DFT results

the reaction SiCl₃(OCH₂CF₃)(g) → SiCl₃(g) + OCH₂CF₃(g) was studied in r2SCAN-D4//ωB97X-D3(BJ) (remark: not checked against measurements), where its bond dissociation energy at 0 K equals 4.66 eV.

the gas-phase dissociation La(OMe) → La + OCH3 was studied in ωB97M-V//ωB97X-D3(BJ) (remark: not checked against measurements; an atom's spin-orbit lowering may be too small), where its bond dissociation energy at 0 K equals 4.91 eV.

Within CCSD(T)//ωB97X-D3(BJ), the gas-phase dissociation RuMeCl2 → RuMeCl + Cl (remark: not checked against measurements; a ground state's spin is unsure) is found to have a bond dissociation energy at 0 K of 3.62 eV.

the gas-phase dissociation B(NMe2)2 → B(NMe2) + NMe2 was studied in PBE0-D3(BJ)//ωB97X-D3(BJ) (remark: not checked against measurements), where its bond dissociation energy at 0 K equals 3.46 eV.

the gas-phase dissociation CH2=C=O → CO + CH2 (parent molecule: ketene) was studied in r2SCAN-D4//ωB97X-D3(BJ) (remark: not checked against measurements), where its bond dissociation energy at 0 K equals 3.50 eV.

the gas-phase dissociation Al(CF3)Cl2 → Al(CF3)Cl + Cl was studied in B2GP-PLYP-D3(BJ)//ωB97X-D3(BJ) (remark: not checked against measurements), where its bond dissociation energy at 0 K equals 4.93 eV.

Within B2GP-PLYP-D3(BJ)//ωB97X-D3(BJ), the gas-phase dissociation CFBr3 → CFBr2 + Br (remark: not checked against measurements) is found to have a bond dissociation energy at 0 K of 2.45 eV.

Within CCSD(T)//ωB97X-D3(BJ), the gas-phase dissociation tBuOH → CH3C(CH2)(CH3)OH + H (parent molecule: tert-butanol) (remark: not checked against measurements) is found to have a bond dissociation energy at 0 K of 4.35 eV.

Within PBE0-D3(BJ)//ωB97X-D3(BJ), gas-phase AlOF₂ fragmenting into AlOF and atomic fluorine (remark: not checked against measurements) is found to have a bond dissociation energy at 0 K of 4.95 eV.

Within r2SCAN-D4//ωB97X-D3(BJ), the gas-phase dissociation GeH2(NMe2)2 → GeH(NMe2)2 + H (remark: not checked against measurements) is found to have a bond dissociation energy at 0 K of 3.20 eV.

the gas-phase dissociation YHCl2 → YHCl + Cl was studied in r2SCAN-D4//ωB97X-D3(BJ) (remark: not checked against measurements), where its bond dissociation energy at 0 K equals 5.36 eV.

the gas-phase dissociation C2F3I → C2F3 + I (parent molecule: trifluoroiodoethylene) was studied in r2SCAN-D4//ωB97X-D3(BJ) (remark: not checked against measurements), where its bond dissociation energy at 0 K equals 2.77 eV.